Calculated properties

Within r²SCAN, the Hf_Al defect in cubic AlNi [Pm-3m] (remark: not checked against measurements) is found to have a defect formation energy relative to the lowest-energy Hf site at the Ni-rich limit where a native defect becomes spontaneous of 0.00 eV, a defect formation energy relative to the lowest-energy Hf site at the Al-rich limit where a native defect becomes spontaneous of 0.00 eV and a defect formation energy relative to the lowest-energy Hf site, with chemical potentials halfway between their extremes of 0.00 eV.
Within RPBE, the Hf_Si defect in tetragonal MoSi2 [I4/mmm] (remark: not checked against measurements) is found to have a defect formation energy relative to the lowest-energy Hf site at the Mo-rich limit where a native defect becomes spontaneous of 0.00 eV, a defect formation energy relative to the lowest-energy Hf site at the Si-rich limit where a native defect becomes spontaneous of 5.21 eV and a defect formation energy relative to the lowest-energy Hf site, with chemical potentials halfway between their extremes of 1.19 eV.
Within r²SCAN, interstitial Hf in CoSi2 [Fm-3m] (remark: not checked against measurements) is found to have a defect formation energy relative to the lowest-energy Hf site at the Co-rich limit where a native defect becomes spontaneous of 0.00 eV, a defect formation energy relative to the lowest-energy Hf site at the Si-rich limit where a native defect becomes spontaneous of 0.00 eV and a defect formation energy relative to the lowest-energy Hf site, with chemical potentials halfway between their extremes of 0.00 eV.
Within RPBE, Hf on Al's site in CuAl2 [I4/mcm] (remark: not checked against measurements) is found to have a defect formation energy relative to the lowest-energy Hf site at the Cu-rich limit where a native defect becomes spontaneous of 0.00 eV, a defect formation energy relative to the lowest-energy Hf site at the Al-rich limit where a native defect becomes spontaneous of 0.00 eV and a defect formation energy relative to the lowest-energy Hf site, with chemical potentials halfway between their extremes of 0.00 eV.
Within RPBE, Hf on Si's site in TiSi2 [Fddd] (with a the shortest axis and c the longest) (remark: not checked against measurements) is found to have a defect formation energy relative to the lowest-energy Hf site at the Ti-rich limit where a native defect becomes spontaneous of 0.14 eV, a defect formation energy relative to the lowest-energy Hf site at the Si-rich limit where a native defect becomes spontaneous of 5.19 eV and a defect formation energy relative to the lowest-energy Hf site, with chemical potentials halfway between their extremes of 2.67 eV.